Formula & Functional & Result \\
\hline
Fe/Pb interface & r²SCAN & interfacial energy 1.02 J/m^2; separation work per unit interface area 1.80 J/m^2 \\
α-FeSi2 contact to Si(110) & r²SCAN & interface energy 1.30 J/m^2 \\